Formula & Space group & experiment & Theory & Result \\
\hline
TlNpS2F & P21/m & - & r²SCAN+rVV10 & magnetisation μ$_{0M}$ 0.27 T \\
Pd$_{2}$Ni$_{5}$Co & Immm, No. 71 & - & r²SCAN & magnetisation μ$_{0M}$ 0.75 T; DOS spin polarization at E$_{F}$ -67 % \\
CrFe14Ir & Cmmm & - & r²SCAN & magnetisation μ$_{0M}$ 2.11 T; DOS spin polarization at E$_{F}$ -19 % \\
Na4Cr3VSe8 & R-3m & - & r²SCAN & magnetisation μ$_{0M}$ 0.39 T \\
FeTiSi & Pnma, No. 62 & - & r²SCAN & magnetisation μ$_{0M}$ 0.58 T; DOS spin polarization at E$_{F}$ -48 % \\
half-Heusler CoVSb & - & saturation moment per atom = 0.06 μB (C1_b half-Heusler) & r²SCAN & magnetisation μ$_{0M}$ 0.24 T; DOS spin polarization at E$_{F}$ 100 % \\
Ti$_{2}$SnP$_{3}$O$_{12}$ & R-3c, No. 167 & - & r²SCAN+U & magnetisation μ$_{0M}$ 0.049 T \\
Sc2Ga & P63/mmc & - & r²SCAN & magnetisation μ$_{0M}$ 0.17 T; DOS spin polarization at E$_{F}$ 77 % \\
Cr3O8 & Pnnm & - & r²SCAN+U & magnetisation μ$_{0M}$ 0.15 T \\
Os$_{2}$GdSi$_{2}$ & I4/mmm, No. 139 & - & r²SCAN & magnetisation μ$_{0M}$ 1.00 T; DOS spin polarization at E$_{F}$ -14 % \\
PuNaCs$_{2}$Cl$_{6}$ & I4/m, No. 87 & - & r²SCAN+rVV10 & magnetisation μ$_{0M}$ 0.19 T \\
La4Rh & Pm & - & r²SCAN & magnetisation μ$_{0M}$ 0.043 T; DOS spin polarization at E$_{F}$ 0.0 % \\
Mn$_{2}$EuO$_{5}$ & Pbam, No. 55 & - & r²SCAN+U & magnetisation μ$_{0M}$ 1.67 T; DOS spin polarization at E$_{F}$ 100 % \\
EuPb$_{3}$Cl$_{8}$ & R-3m, No. 166 & - & r²SCAN+rVV10 & magnetisation μ$_{0M}$ 0.23 T; DOS spin polarization at E$_{F}$ 76 % \\
PuK$_{2}$Br$_{2}$Cl$_{4}$ & C2/m, No. 12 & - & r²SCAN+U & magnetisation μ$_{0M}$ 0.16 T \\
neptunium tetrachloride & I4$_{1}$/amd, No. 141 & - & r²SCAN+U & magnetisation μ$_{0M}$ 0.27 T \\
UInTl$_{2}$S$_{4}$ & P2/m, No. 10 & - & r²SCAN+rVV10 & magnetisation μ$_{0M}$ 0.16 T; DOS spin polarization at E$_{F}$ 39 % \\
PuAgNa$_{2}$I$_{6}$ & R3, No. 146 & - & r²SCAN+U & magnetisation μ$_{0M}$ 0.15 T \\
ZnIr$_{2}$V & P4/mmm, No. 123 & - & r²SCAN & magnetisation μ$_{0M}$ 0.13 T; DOS spin polarization at E$_{F}$ 19 % \\
MnBa$_{3}$As$_{3}$ & Cmce, No. 64 & - & r²SCAN+rVV10 & magnetisation μ$_{0M}$ 0.21 T; DOS spin polarization at E$_{F}$ 100 % \\
ReY$_{6}$O$_{12}$ & R-3, No. 148 & - & r²SCAN & magnetisation μ$_{0M}$ 0.046 T \\
Rb3K2PuO6 & C2/m & - & r²SCAN & magnetisation μ$_{0M}$ 0.051 T \\
Ti$_{4}$Y$_{3}$LaO$_{12}$ & Pm, No. 6 & - & r²SCAN+U & magnetisation μ$_{0M}$ 0.20 T \\
RhCoY$_{6}$ & Pmn2$_{1}$, No. 31 & - & r²SCAN & magnetisation μ$_{0M}$ 0.029 T; DOS spin polarization at E$_{F}$ 11 % \\
PtFe$_{7}$ & Im-3m, No. 229 & - & r²SCAN & magnetisation μ$_{0M}$ 2.33 T; DOS spin polarization at E$_{F}$ -24 % \\
γ-MnO2 & C2/m & - & r²SCAN+U & magnetisation μ$_{0M}$ 0.40 T \\
Eu2Mo4O15 & P-1 & - & r²SCAN & magnetisation μ$_{0M}$ 0.43 T \\
Cr$_{3}$MnTe$_{8}$ & R-3m, No. 166 & - & r²SCAN+rVV10 & magnetisation μ$_{0M}$ 0.39 T; DOS spin polarization at E$_{F}$ 27 % \\
Am$_{3}$Fr$_{2}$O$_{6}$ & C2/m, No. 12 & - & r²SCAN & magnetisation μ$_{0M}$ 0.83 T; DOS spin polarization at E$_{F}$ 100 % \\
EuZr$_{4}$P$_{6}$O$_{24}$ & R-3, No. 148 & - & r²SCAN & magnetisation μ$_{0M}$ 0.16 T \\
Ca$_{3}$Sr$_{2}$As$_{3}$ & P6$_{3}$/mcm, No. 193 & - & r²SCAN+rVV10 & magnetisation μ$_{0M}$ 0.047 T; DOS spin polarization at E$_{F}$ -4 % \\
MgNiTiP$_{3}$O$_{12}$ & R3c, No. 161 & - & r²SCAN+U & magnetisation μ$_{0M}$ 0.055 T; DOS spin polarization at E$_{F}$ 100 % \\